At the r²SCAN level, MgAgAs-type PdHoSb (remark: 4f moments left out) shows a net magnetization of 0.00 μB/atom.
According to r²SCAN, Ni2CaO2 in I41/amd, no. 141 has a net magnetization of 0.40 μB/atom.